{"compound": "Re3Pb", "space_group": "P4mm", "method": "mBEEF", "density of states within about 0.4 eV of the Fermi energy [states/eV per atom]": 0.762}
{"compound": "Cr2Te2BrI", "space_group": "Pmm2", "system": "(010)-layered antiferromagnetic order", "method": "LDA", "density of states within about 0.4 eV of the Fermi energy [states/eV per atom]": 0.365, "largest local spin magnetic moment μ_spin [μ_B]": 2.848}
{"compound": "Cu4Ge2Se3S3", "space_group": "Pmm2", "system": "Pmm2 atomic arrangement with 50% mixed pairs", "method": "OFR2", "density of states within about 0.4 eV of the Fermi energy [states/eV per atom]": 0.360}
{"compound": "CoPdAu2In", "space_group": "P3m1", "system": "+2% uniaxial strain along [0001]", "method": "PBEsol", "density of states within about 0.4 eV of the Fermi energy [states/eV per atom]": 0.938, "largest local spin magnetic moment μ_spin [μ_B]": 1.867, "strain-induced change in total energy [meV per atom]": 3.222, "longitudinal stress in uniaxial tension (+) or compression (−) [GPa]": 2.734}
{"compound": "MnPt6Ni5", "space_group": "Immm", "method": "N12", "density of states within about 0.4 eV of the Fermi energy [states/eV per atom]": 1.475, "spin polarization near E_F [%]": -18.73, "largest local spin magnetic moment μ_spin [μ_B]": 3.395}
{"compound": "Fe14AlSn", "space_group": "Cmmm", "system": "+2% (010) biaxial strain", "method": "PBEsol", "density of states within about 0.4 eV of the Fermi energy [states/eV per atom]": 0.929, "spin polarization near E_F [%]": -6.08, "largest local spin magnetic moment μ_spin [μ_B]": 2.400, "strain-induced change in total energy [meV per atom]": 9.161, "average in-plane stress (σ_xx + σ_yy)/2 (tensile > 0) [GPa]": 6.274}
{"compound": "YTi3N4", "space_group": "P6_3/mmc", "method": "PBEsol", "density of states within about 0.4 eV of the Fermi energy [states/eV per atom]": 0.365, "Hill shear modulus [GPa]": 175.1, "polycrystalline Young's modulus (Hill) [GPa]": 428.5, "elastic constant C11 [GPa]": 472.5, "elastic constant C12 [GPa]": 131.7, "elastic constant C13 [GPa]": 156.0}
{"compound": "ZrTiAs2Se2", "space_group": "Imm2", "method": "MS-B86bl", "density of states within about 0.4 eV of the Fermi energy [states/eV per atom]": 0.222}